Calculated properties

HSE06 on r2SCAN geometries gives an H atom (neighbours Ga at 2.04 Å (which has 4 O), Ga at 2.14 Å (4 O); nearest O at 2.00 and 2.09 Å) with the most spin in its sphere at interstitial H (charge 0; as H on metal; nearest metals Ga at 2.0 Å, Ga at 2.1 Å, Ga at 2.3 Å, Ga at 2.5 Å and Ga at 3.0 Å) in amorphous ternary oxide containing gallium and zinc in a mole ratio of 5 to 1 (remark: a learned potential made the glass; this form is never the stable one in HSE06) a net s spin on the atom (in its PAW sphere) of 0.294 electrons.

LAK on r2SCAN geometries predicts that a Zn atom (bonded to 4 O; 2.68 Å from the defect) at interstitial H (charge -1; as a hydroxyl; nearest metals Ga at 2.3 Å, Ga at 2.4 Å, Zn at 2.6 Å, Zn at 2.6 Å and Zn at 2.6 Å) in amorphous indium gallium zinc oxide with an atomic ratio of In:Ga:Zn = 2:1:1 (remark: such values missed their lab check; a learned potential made the glass; it may ionize in a larger cell; metals trap two of the electrons, and in HSE06 such forms are almost never as stable as charge +1) has a quadrupole coupling C_Q of ⁶⁷Zn of 19.6 MHz.

rev-vdW-DF2//r2SCAN+rVV10 gives the reaction O-[C5H13O2Si]* + Hf(NMe2)4 → O-Hf(NMe2)3* + [C5H13O2Si]NMe2 (Hf(NMe2)4 = tetrakis(dimethylamido)hafnium) at a full inhibitor layer of trimethoxy(propyl)silane (bound by Si(nPr)(OMe)3 + H* → SiC5H13O2* + CH4O; 2.0 per nm²), less one molecule per cell, on amorphous WO₃ surface bearing 4.1 OH groups per square nanometer, a model of the native oxide on W metal (slab cell with a surface area of 1.46 nm²) (remark: not checked against measurements; from a constrained structure, not a true saddle; one patch of a glass that a learned potential made) a transition-state energy (relative to the separated reactants) of 0.54 eV and an activation barrier (from the adsorbed state) of 1.55 eV.

r2SCAN+rVV10 predicts that antipolar orthorhombic (Pbca) Hf0.5Zr0.5O2 with La on 6.25% of the cation sites and compensating vacancies on 1.56% of the O sites (clamped to the polar phase's (001) plane at +3% biaxial strain, in its own lowest orientation, one quasi-random Hf15Zr15La2O63 cell) has an effective coordination number of O of 3.3 and a mean bond length of O of 2.162 Å.

r2SCAN ΔSCF on r2SCAN+rVV10 geometries gives a Cl atom (in Cl2Hf; bonded to Hf, and to Hf of the surface) of the adsorbed product of the step O-H* + O-HfCl3* → (O)2HfCl2* + HCl (earlier: HfCl4 binds at O-H and loses Cl as HCl) on hydroxylated monoclinic HfO2(-111), with 2.3 terminal OH and 2.3 bridging OH per nm² (coverage 0.76 per nm²) (remark: not checked against measurements; the product may have lower forms) a core-level Cl 2p3/2 binding-energy shift (relative to Cl bonded to Hf in gaseous HfCl4) of -1.50 eV, an initial-state part of the Cl 2p3/2 shift (relative to Cl bonded to Hf in gaseous HfCl4) of -0.41 eV and a final-state (screening) part of the Cl 2p3/2 shift (relative to Cl bonded to Hf in gaseous HfCl4) of -1.09 eV.

r2SCAN+rVV10 predicts that BF₃ on the rutile SnO₂(110) facet, hydroxylated with 4.7 terminal and 4.7 bridging OH per nm² (adsorbed without dissociation, 0.78/nm²) (remark: not checked against measurements; depends on the slab's thickness; a bond of the surface opens) has an adsorption energy (negative if bound) of -1.33 eV.

scalar-relativistic r2SCAN gives an isolated pair of neutral Ir and Hg atoms (lowest electronic state found, relative to the separate atoms) (remark: not checked against measurements) an interaction energy (1 Å apart) of 349.4 eV and an interaction energy (1.1 Å apart) of 221.8 eV.

scalar-relativistic MP2 gives an isolated pair of neutral Xe and Ba atoms (lowest electronic state found, relative to the separate atoms) (remark: not checked against measurements) an interaction energy (0.9 Å apart) of 544.5 eV, an interaction energy (1 Å apart) of 365.3 eV, an interaction energy (1.1 Å apart) of 254.2 eV, an interaction energy (1.2 Å apart) of 182.1 eV, an interaction energy (1.3 Å apart) of 133.0 eV and an interaction energy (1.4 Å apart) of 98.28 eV.

PBE0-D3(BJ)/SMD//B3LYP-D4 with 12 explicit outer waters predicts that the ionization of [LaCl(H₂O)₇]²⁺ in water to H⁺ and the conjugate base [LaCl(OH)(H₂O)₆]⁺ (remark: the same calculation in ωB97M-V/SMD missed its lab check; the method's mean absolute error on like measurements is 2.2 log units; a species may have a lower form) has a pKa at 25 °C of 7.7.

rev-vdW-DF2 gives Mo(321) with adsorbed CH₃CHCH₂ a shortest bond from adsorbate C to surface Mo of 2.19 Å, a shortest bond from adsorbate H to surface Mo of 2.17 Å, a longest C-H bond length within the adsorbate of 1.13 Å and a longest C-C bond length within the adsorbate of 1.51 Å.

PBEsol on HSE06 geometries predicts that W on In's site next to a vacancy of In in InGaZnO4 (P2/m) (Ga and Zn ordered in rows, charge +1, spin 1/2, on the In site with 6 O at a mean 2.19 Å and the In site with 6 O at a mean 2.19 Å, about C1 symmetry, nucleus: Ga with 5 O at 1.87 to 2.16 Å, 4.78 Å from the atom with the most spin) (remark: the isotropic part lacks core polarization) has an isotropic ⁶⁹Ga hyperfine coupling a of -11.1 MHz and an axial ⁶⁹Ga hyperfine coupling b (A∥ = a + 2b) of 0.44 MHz.

LDA on PBEsol geometries gives randomly placed interstitial O atoms in ruthenium monoaluminide (Pm3̄m, cubic) (6.1 defects per 100 lattice sites) a density of states at the Fermi level of 0.64 states/(eV atom).